Simulation summary

CaNi₅Si₂ (calcium nickel silicide) [Immm], (001) surface plane, without spin polarization by r2SCAN → work function Φ 3.02 eV
CuTiSiAs [P4/nmm], (113) surface plane by PBEsol → work function Φ 4.58 eV
RbIn₂As₂ (rubidium indium arsenide) [C2/m], (100) surface plane by r2SCAN+rVV10 → work function Φ 3.54 eV
Sr₂Y₃Te₆ (strontium yttrium telluride) [C2/m], (101̄) surface plane by r2SCAN+rVV10 → work function Φ 3.23 eV
ZrSn2 [Fddd], (010) surface by r2SCAN+rVV10 → work function Φ 4.49 eV
InSb2Te [P4/mmm], (110) surface by r2SCAN+rVV10 → work function Φ 4.28 eV
Ti₁₀In₃Sb₃ (titanium indium antimonide) [P6̄2m], (101̄1) surface plane by r2SCAN → work function Φ 3.89 eV
Sc₃Cu₄Si₄ (scandium copper silicide) [Immm], (011) surface plane by r2SCAN → work function Φ 4.13 eV